VMnFe4Si2 [P4/mmm] was studied in DFT (r2SCAN), where its density equals 7.16 g/cc, its E_compound − E_competing phases equals 44 meV atom⁻¹, its cohesive energy per atom equals 4.76 eV atom⁻¹ and its electronic DOS g(E_F) equals 0.39 per eV per atom.